nitrogen vacancy with an added fluorine atom near the interface of HfO2 deposited on GaN(0001), 1.5 Å into the GaN from interface 1, the Ga face, (0001), of GaN against HfO2 | r²SCAN (remark: one site in one model; the defect moves or rebonds away from this site; includes a wider rearrangement of the stack; not checked against measurements) | binding energy (positive if bound) relative to interstitial F 5.1 Å into the GaN (Fermi level at the VBM of GaN): 3.39 eV | binding energy (positive if bound) relative to interstitial F 5.1 Å into the GaN (Fermi level at mid-gap of GaN): 3.18 eV
non-crystalline In–Ga–Zn oxide with [In]:[Ga]:[Zn] = 1:2:1, Ga atom (bonded to 4 O at 1.84 to 1.91 Å) (the higher in coupling of 2 such), defect-free, quenched sample 6 | r2SCAN with semicore states (remark: such values missed their lab check; a learned potential made the glass) | quadrupole coupling C_Q of ⁷¹Ga: 35.8 MHz
Pca2₁ Hf0.75Zr0.25O2 with 12.5% La on cation sites, compensated by vacancies on 3.12% of O sites, stress-free, one quasi-random Hf21Zr7La4O62 cell, uniform polarization reversal with the polar and spacer layers swapping roles | r2SCAN+rVV10 (remark: not checked against measurements; the band's highest image may be no saddle) | switching barrier: 97.7 meV per formula unit
antipolar orthorhombic (Pbca) HfO2 with Y on 6.25% of the cation sites and compensating vacancies on 1.56% of the O sites, clamped to the polar phase's (111) plane at +3% biaxial strain, in its own lowest orientation, one quasi-random Hf30Y2O63 cell | HSE06 on r2SCAN+rVV10 geometries (remark: not checked against measurements) | calculated band gap (counting any defect levels): 5.62 eV
monoclinic HfO2 (space group P21/c), Ba on Hf's site next to Zr on Hf's site, charge -2, atom: O with 1 Zr at 1.93 Å, 1 Hf at 2.05 Å and 1 Ba at 2.40 Å, 1.9 Å from the defect | r2SCAN ΔSCF (remark: such values missed their lab check) | core-level O 1s binding-energy shift (relative to the same site in the perfect crystal): -1.04 eV | core-level O 1s binding-energy shift (relative to the mean over O's sites in the perfect crystal): -1.28 eV | initial-state part of the O 1s shift (relative to the same site in the perfect crystal): -0.94 eV | final-state (screening) part of the O 1s shift (relative to the same site in the perfect crystal): -0.10 eV
Ge(111) surface with each topmost Ge atom bonded to one H atom, etch step Cl2(g) → Cl (on a further Ge) + Cl (on a further Ge), with the surface's Ge-Ge and Ge-Ge parted, and Ge-H formed (the first reaction of Cl2 near the Ge-Ge back bond of (*Ge)GeCl3; once the site has reacted with 2 HCl), 1.25 nm² cell | HSE06-D3(BJ)//r2SCAN+rVV10 (remark: r2SCAN+rVV10 missed its lab check on barriers; another bond may react more easily; its electronic state is in doubt) | activation barrier (from the adsorbed state): 0.99 eV | transition-state energy (relative to the separated reactants): 0.69 eV | reverse barrier: 1.38 eV | overall barrier (largest rise from any state to a later one): 0.99 eV
ditungsten carbide (space group P-31m), Sb impurity, rich limits set by the pure elements or spontaneous vacancies, ignoring other compounds | PBEsol on r2SCAN geometries (remark: the same calculation in r2SCAN missed its lab check; this route is in doubt) | equilibrium activation energy of diffusion by W vacancies, from its most stable site (W-rich): 3.89 eV | equilibrium activation energy of diffusion by W vacancies, from its most stable site (C-rich): 3.79 eV
zinc selenide, Zn monovacancy (V_Zn), net spin 1 μB at charge -1 and 0 μB at charge -2 | r²SCAN (remark: such barriers missed their lab check, and real ones can be far lower) | Marcus capture barrier (hole capture at charge -2): 0.29 eV